Computed values

Task: estimate the GGA-PBEsol result for CuRb$_2$Cs$_3$SbP in No. 160.
Answer: calculated smallest direct gap 1.351 eV

Q: What does SevenNet-l3i5 (machine-learned potential) give for La2Ni4PdSi3 in P-4m2 (remark: without LO-TO splitting)?
A: The highest zone-center phonon frequency is 332 cm⁻¹.